Computed values

CuNi₃Ca₂Ge₄ (No. 115) was studied in r²SCAN, where its real part of the dielectric constant at a wavelength of 633 nm equals -7.8 and its imaginary part of the relative permittivity at 633 nm equals 11.
Cu₂Pt₈Hf (No. 12) was studied in r²SCAN, where its real part of the dielectric constant at a wavelength of 633 nm equals -12 and its imaginary part of the relative permittivity at 633 nm equals 26.
Ga₄ZrSc₂ (No. 139) was studied in r²SCAN, where its real part of the dielectric constant at a wavelength of 633 nm equals 2.5 and its imaginary part of the relative permittivity at 633 nm equals 19.
Within r²SCAN, ZnPd₄La₂As₃ (No. 115) is found to have a real part of the dielectric constant at a wavelength of 633 nm of 0.69 and an imaginary part of the relative permittivity at 633 nm of 14.
Within r²SCAN, La6RhAg5 (Cmmm) is found to have a real part of the dielectric constant at a wavelength of 633 nm of 1.4 and an imaginary part of the relative permittivity at 633 nm of 14.
CaPdPb (Pnma) was studied in r²SCAN, where its real part of the dielectric constant at a wavelength of 633 nm equals -2.0 and its imaginary part of the relative permittivity at 633 nm equals 11.
Within r2SCAN+rVV10, simple cubic elemental antimony is found to have a real part of the dielectric constant at a wavelength of 633 nm of -41 and an imaginary part of the relative permittivity at 633 nm of 9.4.
Within r²SCAN, Rh₃Ti₂Zr (No. 123) is found to have a real part of the dielectric constant at a wavelength of 633 nm of -1.2 and an imaginary part of the relative permittivity at 633 nm of 20.
AlScLa (No. 129) was studied in r²SCAN, where its real part of the dielectric constant at a wavelength of 633 nm equals -4.0 and its imaginary part of the relative permittivity at 633 nm equals 20.
ScTe₅ (No. 8) was studied in r2SCAN+rVV10, where its real part of the dielectric constant at a wavelength of 633 nm equals 9.3 and its imaginary part of the relative permittivity at 633 nm equals 20.
InPr₃O (No. 221) was studied in r²SCAN, where its real part of the dielectric constant at a wavelength of 633 nm equals -0.10 and its imaginary part of the relative permittivity at 633 nm equals 27.
Within r²SCAN, ZrPa₅ (No. 12) is found to have a real part of the dielectric constant at a wavelength of 633 nm of -23 and an imaginary part of the relative permittivity at 633 nm of 34.
ZrPdSi (P21/m) was studied in r²SCAN, where its real part of the dielectric constant at a wavelength of 633 nm equals 9.1 and its imaginary part of the relative permittivity at 633 nm equals 26.
Within r²SCAN, Nb₁₄TaSb (No. 123) is found to have a real part of the dielectric constant at a wavelength of 633 nm of -6.1 and an imaginary part of the relative permittivity at 633 nm of 20.
Within r²SCAN, Pd₅ScLaSi₂ (No. 123) is found to have a real part of the dielectric constant at a wavelength of 633 nm of -1.8 and an imaginary part of the relative permittivity at 633 nm of 27.
Within r²SCAN, NiCo₂Ti₃ (No. 123) is found to have a real part of the dielectric constant at a wavelength of 633 nm of 9.7 and an imaginary part of the relative permittivity at 633 nm of 14.
AgCu₂Pd (No. 225) was studied in r²SCAN, where its real part of the dielectric constant at a wavelength of 633 nm equals -8.4 and its imaginary part of the relative permittivity at 633 nm equals 14.
V₃C (No. 62) was studied in r²SCAN, where its real part of the dielectric constant at a wavelength of 633 nm equals 3.3 and its imaginary part of the relative permittivity at 633 nm equals 29.
Within r²SCAN, ZnGa3Al2 (P-1) is found to have a real part of the dielectric constant at a wavelength of 633 nm of -38 and an imaginary part of the relative permittivity at 633 nm of 34.
ZnPt₃La₃ (No. 63) was studied in r²SCAN, where its real part of the dielectric constant at a wavelength of 633 nm equals -6.5 and its imaginary part of the relative permittivity at 633 nm equals 16.
La2ScZn3 (P63/mmc) was studied in r²SCAN, where its real part of the dielectric constant at a wavelength of 633 nm equals -11 and its imaginary part of the relative permittivity at 633 nm equals 22.
Within r²SCAN, Ti2RhCu (P4/mmm) is found to have a real part of the dielectric constant at a wavelength of 633 nm of -2.6 and an imaginary part of the relative permittivity at 633 nm of 15.
Within r²SCAN, La12Ru3In2 (I4/mmm) is found to have a real part of the dielectric constant at a wavelength of 633 nm of -6.4 and an imaginary part of the relative permittivity at 633 nm of 24.
Within r²SCAN, CuPd₃Sc₂ (No. 164) is found to have a real part of the dielectric constant at a wavelength of 633 nm of -0.98 and an imaginary part of the relative permittivity at 633 nm of 9.5.
Al₉Pd₂Ca (No. 141) was studied in r²SCAN, where its real part of the dielectric constant at a wavelength of 633 nm equals -13 and its imaginary part of the relative permittivity at 633 nm equals 29.
Within r²SCAN, Al₂Ni₄Y₃ (No. 12) is found to have a real part of the dielectric constant at a wavelength of 633 nm of -4.2 and an imaginary part of the relative permittivity at 633 nm of 18.
Within r²SCAN, Zn₈Cu₃Ba₃ (No. 71) is found to have a real part of the dielectric constant at a wavelength of 633 nm of -5.9 and an imaginary part of the relative permittivity at 633 nm of 12.
Fe₄YbP₁₂ (No. 204) was studied in r²SCAN, where its real part of the dielectric constant at a wavelength of 633 nm equals 21 and its imaginary part of the relative permittivity at 633 nm equals 8.0.
Ba3Au2Sn7 (Cmmm) was studied in r²SCAN, where its real part of the dielectric constant at a wavelength of 633 nm equals -6.4 and its imaginary part of the relative permittivity at 633 nm equals 17.
RuCo₂Zr₈ (No. 12) was studied in r²SCAN, where its real part of the dielectric constant at a wavelength of 633 nm equals 3.5 and its imaginary part of the relative permittivity at 633 nm equals 27.
Ga₃CuCa₃Si₂ (No. 189) was studied in r²SCAN, where its real part of the dielectric constant at a wavelength of 633 nm equals 8.2 and its imaginary part of the relative permittivity at 633 nm equals 37.
Ga₂Au₂Ca (No. 139) was studied in r²SCAN, where its real part of the dielectric constant at a wavelength of 633 nm equals -17 and its imaginary part of the relative permittivity at 633 nm equals 17.